Simulation summary

[r²SCAN] K₆XeO₈ (P-1): volume = 17.6 Å^3/atom
[HSE] V₄CaO₁₁ (C2/m): calculated electronic band gap = 3.41 eV
[r2SCAN+rVV10] MgNaAs (P4/nmm): mass density = 2.99 g/cm3, formation energy with respect to competing phases = -96 meV per atom, cohesive energy E_c = 2.79 eV per atom
[r2SCAN+rVV10] IrRhS₃ (R-3), temperature: 300: r2SCAN-BTE phonon thermal conductivity at room temperature, maximised over all directions = 24.67 W/(m K), κ_L (avg., isotopically pure, 300 K, r2SCAN-BTE) = 24.76 W/(m K), four-phonon (4ph) share of scattering among the phonons responsible for heat transport at room temperature from the Peierls–Boltzmann equation in r2SCAN = 2.1 %, Λ at κ_cum/κ_L = 0.5 (r2SCAN phonon BTE, 300 K) = 156.4 nm, r2SCAN-BTE κ_l ∥ a at room temperature = 24.34 W/(m K), b-axis lattice thermal conductivity at room temperature from the Boltzmann transport equation with r2SCAN = 24.34 W/(m K)
[r2SCAN+U] FeGeO₃ (P-1): magnetization M = 0.00 μB/atom
[Boltzmann equation in r2SCAN] Ga₂Cd₂TlKRb₂Cs₂Se₈ (P2₁), temperature: 300: average lattice thermal conductivity at room temperature from the Boltzmann transport equation with r2SCAN = 0.24 W/(m K), minimum principal component of κ_ph(300 K) from the BTE at the r²SCAN level = 0.18 W/(m K), κ_L,max/κ_L,min at room temperature (r2SCAN, BTE) = 1.75, r2SCAN Boltzmann-equation mean phonon linewidth relative to frequency at room temperature = 6.90 %, wave-like tunneling fraction of the lattice thermal conductivity at room temperature from the Boltzmann transport equation with r2SCAN = 58.60 %
[r2SCAN+rVV10] In₂KCsSb₈(112) (C2) (remark: may be polar): surface energy σ = 0.44 J m⁻²
[r2SCAN's bands fitted to HSE06's (with spin-orbit coupling)] Au₂SbAsTe₂ (P2₁/c), temperature: 600, bands: hse06, carriers: electrons, doping: 19: SOC-included HSE06 gap of the input bands = 0.53 eV
[r2SCAN+U] V₃Mg₂Pb₂NaO₁₂ (I4₁/acd): magnetization M = 0.00 μB/atom
[r²SCAN] SnAlSr (P6₃/mmc): incompressibility = 42 GPa
[r²SCAN] Sb₂Te (P2₁/m), element: Sb: principal EFG component V_zz at Sb = -16.53 10²¹ V/m², EFG asymmetry parameter η at Sb = 0.20, ¹²¹Sb QCC = 217.1 MHz, highest zero-field quadrupole resonance frequency of antimony-121 = 64.6 MHz
[Boltzmann equation in PET-OMAD, on a structure that the potential relaxed and DFT didn't] Nb₂SiTe₄ (P-1), temperature: 300: off-diagonal share of the lattice thermal conductivity at room temperature in an MLIP-based BTE calculation = 0.99 %, 4-phonon scattering normalised by total scattering for heat-transporting modes at room temperature (phonon Boltzmann equation, MLFF) = 4.8 %, Λ at κ_cum/κ_L = 0.5 (MLP-based phonon BTE, 300 K) = 112.5 nm, aa component of the lattice thermal conductivity tensor at room temperature (phonon Boltzmann equation, ML interatomic potential) = 2.58 W/(m K), κ_lat along the b axis at room temperature from the phonon Boltzmann equation with a machine-learned potential = 13.80 W/(m K), κ_L,c(300 K) from MLIP + phonon BTE = 14.25 W/(m K)
[Boltzmann transport at a constant relaxation time (r2SCAN's bands fitted to HSE06's, with spin-orbit coupling)] CoPTe (P213), temperature: 600, bands: hse06, doping: 21: thermoelectric power for 10²¹ holes/cm³ at 600 K assuming a constant relaxation time = 112 μV K⁻¹, conductivity effective mass m*_c at 600 K for a hole concentration of 10²¹ cm⁻³ = 0.43 m_e, N_v*K* (p = 10²¹ cm⁻³, T = 600 K) = 10.4, p-type PF_max (600 K, τ = 10 fs) = 83.4 μW/(cm K²), (S²σ)_max for hole doping along the highest-PF axis (CRTA, τ = 10 fs, T = 600 K) = 83.4 μW/(cm K²), thermoelectric power factor (PF) anisotropy ratio, best/worst axis, with hole doping optimised for the best axis (T = 600 K) = 1.0
[r²SCAN] WGe₂(110) (I4/mmm): work function φ = 4.31 eV
[r²SCAN] HfZn₂Se₄ (I-4): r2SCAN-calculated ε_inf = 6.34
[HSE] MgKSb (P4/nmm): calculated E_g (direct) = 1.89 eV